AM05 gives Pd2Au2Al (I4/mmm) an atomic volume of 15.3 A^3/atom.
SCAN+rVV10 gives Mg2Cd2HgSeTe4 (Cm) (-1% biaxial strain in the (010) plane) an atomic volume of 32.2 A^3/atom.